Simulation summary

With PET-OMat-S (machine-learned potential), we obtain for Au2InSn7 (P1) a K0 of 51 GPa.

With PBEsol, we obtain for rhombohedral Ga2CO (R-3m) a K0 of 172 GPa.

With PBEsol, we obtain for tetragonal AgCuHgSnTe4 (I-4) a K0 of 48 GPa.

With MACE-MPA-0 (machine-learned potential), we obtain for rhombohedral Mg5SSeTe3 (R3m) a K0 of 44 GPa.

With HSE06, we obtain for orthorhombic LaTi2CoIr (Cmcm) a K0 of 127 GPa.

With PET-MAD-S 1.6 (machine-learned potential), we obtain for cubic Ba2RhTaO6 (Fm-3m) a K0 of 167 GPa.

With MACE-MPA-0 (machine-learned potential), we obtain for Cs3RbAu2Bi2 (Pm) (remark: doubtful: it relaxed to a cell whose proportions differ from the given one's by over 8%) a K0 of 12 GPa.

Calculations on triclinic GaPOS3 (P1) with MACE-MPA-0 (machine-learned potential) yield a K0 of 20 GPa.

Calculations on Mg2Ga2Se3Te2 (P-3m1) with rev-vdW-DF2 yield a K0 of 34 GPa.

Calculations on Zr5MoN6 (P-6m2) with PBEsol yield a K0 of 276 GPa.

With PBEsol, we obtain for monoclinic Cd4Zn2Se3STe2 (C2) a K0 of 53 GPa.

Calculations on orthorhombic ZrTaAu8 (Cmmm) with PET-OMAD-S (machine-learned potential) yield a K0 of 161 GPa.

With HSE06, we obtain for WRuCoNi (Pmmm) (remark: doubtful) a K0 of 263 GPa.

Calculations on hexagonal LaIr3Rh2 (P6/mmm) with PET-OMat-S (machine-learned potential) yield a K0 of 194 GPa.

Calculations on Cu5Al (Cmmm) with MACE-MPA-0 (machine-learned potential) yield a K0 of 128 GPa.

Calculations on HfSnGe2O8 (Cmmm) with PBEsol yield a K0 of 220 GPa.

With PBEsol, we obtain for Ge3Si2C (I-4m2) a K0 of 98 GPa.

With PBEsol, we obtain for rhombohedral Mg6BeSe3Te4 (R3m) a K0 of 42 GPa.

With PBEsol, we obtain for LaYAgAl (P4mm) a K0 of 62 GPa.

Calculations on TiMoPtAl (Pmmm) with PBEsol yield a K0 of 202 GPa.

Calculations on rhombohedral K2YTlI6 (R3) with PBEsol yield a K0 of 13 GPa.

With PBEsol, we obtain for tetragonal Cd4MgS4Te (I-4m2) a K0 of 55 GPa.

Calculations on trigonal MgGeN2 (P3m1) with PBEsol yield a K0 of 139 GPa.

With PET-MAD-S 1.6 (machine-learned potential), we obtain for BaB2SiTe6 (P1) a K0 of 29 GPa.